Calculated properties

wurtzite ZnO in P63mc, S on O's site next to S on O's site, charge +1, spin 1/2, about Cs symmetry, nucleus: S with 4 Zn at 2.27 to 2.34 Å, part of the defect and with the most spin, mean of 2 alike / HSE (remark: this charge is never the stable one; the isotropic part lacks core polarization) / principal ³³S hyperfine value (smallest in size) -6.78 MHz / principal ³³S hyperfine value (middle in size) -6.92 MHz / principal ³³S hyperfine value (largest in size) 108 MHz